First-principles data

molybdenum dioxydibromide (MoO2Br2), free-standing 2D crystal by DFT-LDA => electron affinity 6.18 eV